1. CdZnMgSe₃ (P2₁, monoclinic): DFT (PBEsol) crystal density 4.777 g cm⁻³, avg. NN distance r_NN 2.494 Å, unit cell dimension a 7.208 Å, lattice constant b 6.779 Å, cell parameter along the c axis 7.211 Å, cell angle beta (conventional cell) 120.0 deg
2. Mg₂K₂PAs (P4mm, tetragonal): PET-MAD-S 1.6 (machine-learned potential) (remark: without LO-TO splitting) highest optical phonon frequency at Γ 322 1/cm
3. Sn4CGe3 (P-4m2): HSE06 hybrid DFT lowest Γ-point phonon frequency excluding acoustic modes (imaginary reported as negative) 48.70 1/cm
4. AuFe₄Zr (F4̄3m, cubic), -0.5% biaxial strain in the (001) plane: HSE06 hybrid DFT magnetic moment 1.7 μB per atom
5. Cd₄S₃Te (Cm, monoclinic), -0.5% uniaxial strain along [100]: N12 volume per atom 27 Å³/atom
6. Mg₃RbKGeP₄ (P2, monoclinic), +2.4% uniaxial strain along [001]: DFT-LDA strain energy E_s 1.208 meV atom⁻¹, applied uniaxial stress (σ > 0 for tension) 0.646 GPa
7. NaMgAt3 (P63/mmc), at 3 GPa: GAM (remark: doubtful) one-third of the trace of the high-frequency dielectric tensor 4.882, directionally averaged long-wavelength refractive index 2.209
8. BiBaRb (P4/nmm, tetragonal): r2SCAN meta-GGA (remark: without LO-TO splitting) highest optical phonon frequency at Γ 93 1/cm